First-principles data

According to r2SCAN+U, trigonal PdMnF6 [P312, trigonal] has a magnetic moment of 0.0 μB/atom.

At the r2SCANh level, karrooite (magnesium dititanate) [Cmcm, orthorhombic] shows a formation energy of -3.3 eV/atom. Experimentally, MgTi2O5 (Cmcm) has a formation enthalpy of -2509.3 kJ/mol (298 K, solution calorimetry).

At the r2SCAN level, triclinic V3CrSe3S [P1, triclinic] shows a density of 5.50 g/cm³, an energy above competing phases of 42 meV/atom and a cohesive energy of 4.50 eV/atom.

At the PBE level, orthorhombic SnPdMg [Pnma, orthorhombic] shows a formation energy of -0.5 eV/atom.

According to HSE06, orthorhombic aurous chloride [Cmcm, orthorhombic] has a calculated least direct gap of 3.53 eV.

According to r2SCAN+rVV10, Rb23Pb8Sc15O30 [P-1] has a bulk modulus of 21 GPa.

At the optB86b-vdW level, triclinic TlCs3TeS [P-1, triclinic] shows a volume of 41 Å³/atom.

At the a test of r2SCAN+U's magnetic order (no splitting calculated) level, NiNb2O6 [P42/mnm] shows a mean altermagnetic splitting in HSE06 of 0.000 eV.

At the PBE level, monoclinic BeNbBO [Cm, monoclinic] shows a density of 5.14 g/cm³, an energy above competing phases of 486 meV/atom, a cohesive energy of 6.30 eV/atom and a states at Fermi level of 0.20 per eV per atom.

At the r2SCAN level, monoclinic lithium dimolybdate [C2, monoclinic] shows a magnetic moment of 0.0 μB/atom.

At the r2SCAN level, Ni3Bi2S2 [C2/c] shows a density of 8.66 g/cm³, an energy above competing phases of 50 meV/atom, a cohesive energy of 3.76 eV/atom and a states at Fermi level of 0.42 per eV per atom. In experiments on Ni3Bi2S2 (parkerite, Pmc21), the density is 8.4 g/cm³.

At the r2SCAN level, CsKCoF6 [F-43m] shows a magnetic moment of 0.0 μB/atom.

According to r2SCAN+rVV10, orthorhombic beryllium diboride [Cmcm, orthorhombic] has a density of 2.21 g/cm³, a cohesive energy of 5.60 eV/atom and a states at Fermi level of 0.077 per eV per atom. Experimentally, BeB2 (phase not stated) has a density of 2.42 g/cm³ (theoretical density).

At the r2SCAN+rVV10 level, monoclinic ReAg2I2Cl4 [P2_1/c, monoclinic] shows a volume of 28 Å³/atom.

According to r2SCAN+rVV10, Rb2LiCuCl6 [Fm-3m] has a volume of 23 Å³/atom.

At the r2SCAN level, trigonal PtBa2 [P-3m1, trigonal] shows a formation energy of -0.7 eV/atom.

At the evGW0 level, Li3As [P63/mmc] shows a calculated band gap of 1.7 eV.

At the PBE level, cubic Be5B7 [P-43m, cubic] shows a formation energy of 0.0 eV/atom.

At the PBE level, trigonal YLi3Sb2 [P-3m1, trigonal] shows a density of 4.59 g/cm³, an energy above competing phases of -22 meV/atom, a cohesive energy of 3.24 eV/atom and a states at Fermi level of 0.05 per eV per atom.

At the r2SCAN+rVV10 level, CsHg4P3 [P4/mmm] shows a density of 8.25 g/cm³, a cohesive energy of 1.74 eV/atom and a states at Fermi level of 0.202 per eV per atom.

According to r2SCAN, orthorhombic InMg2SbN4 [Pmn2_1, orthorhombic] has a formation energy of -0.4 eV/atom.

At the r2SCAN+rVV10 level, tetragonal FeCuCs2Br6 [I4/mmm, tetragonal] shows a magnetic moment of 0.0 μB/atom.

At the r2SCAN+D4 level, monoclinic BiY3Se6 [P2_1/m, monoclinic] shows a magnetic moment of 0.0 μB/atom.

According to r2SCAN+U, NiPdO3 [R-3] has a density of 6.86 g/cm³.